{"compound": "Si(111)-2×2 with adatoms plus rest atoms, clean", "system": "surface Si atom (bonded to H and 3 Si; 1.1 Å below the adsorbate-free surface's top heavy atom) beside reacted H2S (split into SH (on Si) and H (on Si)), at a coverage of 0.65/nm²", "method": "r2SCAN ΔSCF on r2SCAN+rVV10 geometries", "remark": "its lab check passed, but had no case like this; the real surface's full reconstruction is left out; other products may be lower", "BE(Si 2p3/2) relative to E_vac of the surface prior to adsorption (single-line experimental calibration) [eV]": 104.29, "E_B(Si 2p3/2) − E_B(substrate Si 2p3/2) [eV]": 0.21, "Si 2p3/2 CLS in the initial-state approximation, relative to the substrate peak [eV]": -0.10, "relaxation contribution to the Si 2p3/2 chemical shift with respect to the substrate peak [eV]": 0.31}
{"compound": "bare β-Si3N4(10-10)", "system": "surface Si atom (bonded to 3 N, and to C of the adsorbate; 0.4 Å above the adsorbate-free surface's top heavy atom) beside intact adsorbed acetic acid, coverage 0.76 per nm²", "method": "PBEsol ΔSCF on r2SCAN+rVV10 geometries", "remark": "its lab check passed, but had no case like this; at best metastable, as a reacted form is lower; a bond of the surface opens", "BE(Si 2p3/2) relative to E_vac of the surface prior to adsorption (single-line experimental calibration) [eV]": 106.96, "E_B(Si 2p3/2) − E_B(substrate Si 2p3/2) [eV]": -0.31}